Simulation summary

I-42d CuInS2(110) on F-43m AlAs(110) was studied in r2SCAN+rVV10 with HSE06 band edges (remark: this method missed its lab check), where its conduction offset (film less substrate) equals -0.89 eV.
a film of tetragonal CuInSe$_2$ (110) on cubic InP (110) was studied in r2SCAN+rVV10 (remark: this method missed its lab check), where its conduction offset (film less substrate) equals -0.49 eV.
a film of cubic CdS (100) on cubic InAs (100), fit 4 was studied in HSE06 hybrid DFT (remark: this method missed its lab check), where its conduction offset (film less substrate) equals 0.77 eV.
a film of cubic GaSb (110) on chalcopyrite CuAlTe$_2$ (110) was studied in r2SCAN+rVV10 with dielectric-dependent hybrid r2SCAN band edges (remark: this method missed its lab check), where its conduction offset (film less substrate) equals -0.95 eV.
Within r2SCAN+rVV10 with dielectric-dependent hybrid r2SCAN band edges, a film of tetragonal CuGaS$_2$ (110) on cubic BeSe (110) (remark: this method missed its lab check) is found to have a conduction offset (film less substrate) of -0.91 eV.
F-43m ZnS(110) on I-42d CuGaSe2(110) was studied in r2SCAN+rVV10 with HSE06 band edges (remark: this method missed its lab check), where its conduction offset (film less substrate) equals 0.78 eV.
Within HSE06 hybrid DFT, a film of cubic GaN (110) on SiC (110) (F$\bar{4}$3m) (remark: this method missed its lab check) is found to have a conduction offset (film less substrate) of -0.14 eV. Measurements on the interface of SiC with GaN find a conduction band offset of 0.62 eV (in size, on 6H-SiC, type-II).
F-43m AlSb(110) on F-43m GaSb(110) was studied in r2SCAN+rVV10 with HSE06 band edges (remark: this method missed its lab check), where its conduction offset (film less substrate) equals 0.45 eV. Experiment gives the interface of GaSb with AlSb a conduction band offset of 0.5 eV (AlSb's edge is the higher, superlattice).